## O interstitial near the interface of SiO2 and Si0.5Ge0.5(001) strained to Si, 1.9 Å into the amorphous SiO2 from interface 1, bonded to 2 Si at charge 0
HISS results
remark: one site in one model; shallow levels aren't counted
stable charge across the gap of Si0.5Ge0.5: 0.00 e